Computed values

Crystal; Space group; Method; Volume [Å³ per atom]
CuIn₂Te₃I; No. 8; r2SCAN+rVV10; 33.8